DFT results

1. Bi2 Sb4 Se3 Te6, isolated sheet: DFT-r2SCAN electron affinity 4.40 eV
2. Ge1 S1 Se1, isolated sheet, +2% in-plane biaxial strain: DFT-PBEsol (remark: doubtful) electron affinity 6.02 eV
3. Bi4 S3 Te3, isolated sheet: DFT-HSE06 electron affinity 4.78 eV
4. Mo1 Se4 W1, isolated sheet: DFT-PBE electron affinity 3.76 eV